Computed values

Rb₂SiF₆ in Fm-3m by r2SCAN+rVV10 -> magnetization M 0.00 μB per atom
Fe₆PbGe in P4/mmm by r²SCAN -> magnetization M 2.01 μB per atom